Computed values

r2SCAN+rVV10 gives YPS4 (P2_1/c, #14) a bulk modulus B of 15 GPa.